Calculated properties

a-Ni0.50Si0.50/Si interface model 1 with B_Si in plane 3 (site 2, 4 Si in the first shell) was studied in r2SCAN (VASP, relaxed, k points: 4), where its dopant segregation energy referenced to the bulk equals -0.38 eV, its electron Schottky barrier shift ΔφBn equals 0.392 eV and its V_doped − V_undoped equals -10.3 Å³.
Si0.5Ge0.5 contacted by amorphous Ti0.50(Si,Ge)0.50 (wide sample 3) with Ga in place of Ge at site 8 of plane 5 (neighboring atoms: 1 Ge, 3 Si) was studied in HSE06 with spin–orbit coupling, where its dopant segregation energy referenced to the bulk equals -0.348 eV and its electron Schottky barrier shift ΔφBn equals 0.428 eV.
Within PET-MAD (a learned potential, unrelaxed), As substituting for Ge in plane 3 (site 3, 3 Ge and 1 Si neighbors) at the a-Ti0.33(Si,Ge)0.67/Si0.5Ge0.5 interface, sample 3 is found to have a dopant segregation energy referenced to the bulk of -0.00558 eV.
Within PET-MAD (a learned potential, unrelaxed), the P-doped a-Ti0.62(Si,Ge)0.38/Si0.5Ge0.5 interface (sample 3, dopant on Si site 1 in layer 1, coordination 3 Ti + 2 Ge + 1 Si) is found to have a dopant segregation energy referenced to the bulk of -0.838 eV.
Within PET-MAD (a learned potential, unrelaxed), S substituting for Ge in an amorphous Ti0.62(Si,Ge)0.38 contact film on Si0.5Ge0.5 (sample 4, site 6, 7 Ti and 2 Si neighbors) is found to have a dopant segregation energy referenced to the bulk of -2.16 eV.
Within r2SCAN (VASP, relaxed, spin orbit: False), a-Ti0.50Si0.50/Si interface model 10 with In_Si in plane 2 (site 2, 4 Si in the first shell) is found to have a dopant segregation energy referenced to the bulk of -0.808 eV, an electron Schottky barrier shift ΔφBn of 0.263 eV and a V_doped − V_undoped of 6.29 Å³.
Al_Si at the a-Ti0.50Si0.50/Si contact (plane 4, site 8, 4 Si neighbours, wide sample 7) was studied in r2SCAN (VASP, relaxed), where its dopant segregation energy referenced to the bulk equals -0.599 eV, its electron Schottky barrier shift ΔφBn equals 0.367 eV and its V_doped − V_undoped equals 2.28 Å³.
Within HSE06 with spin–orbit coupling, a-Ti0.62Si0.38/Si interface model 2 with Sb_Si in plane 3 (site 2, 4 Si in the first shell) is found to have a dopant segregation energy referenced to the bulk of -0.601 eV and an electron Schottky barrier shift ΔφBn of -0.332 eV.
Within PET-MAD (a learned potential, unrelaxed), As for Si in plane 2 (site 4, with 4 Si as neighbours) at a contact of amorphous Ni0.50Si0.50 on Si, sample 4 is found to have a dopant segregation energy referenced to the bulk of -0.293 eV.
Within HSE06 with spin–orbit coupling, the S dopant occupying Si site 6 in the amorphous Ti0.50Si0.50 contact film on Si (wide sample 3, neighboring atoms: 7 Ti and 2 Si) is found to have a dopant segregation energy referenced to the bulk of -1.75 eV and an electron Schottky barrier shift ΔφBn of 0.0354 eV.
Within PET-MAD (a learned potential, unrelaxed), interstitial As in the amorphous film of an a-Ti0.33Si0.67/Si contact (site 1, coordinated by 4 Si, sample 4) is found to have a dopant segregation energy referenced to the bulk of 1.32 eV.
Within r2SCAN (VASP, relaxed), Se substituting for Si on the film side of the interface between Si and amorphous Ti0.50Si0.50 (sample 7, site 8, coordinated by 8 Ti and 1 Si) is found to have a dopant segregation energy referenced to the bulk of -1.73 eV, an electron Schottky barrier shift ΔφBn of -0.0253 eV and a V_doped − V_undoped of 1.78 Å³.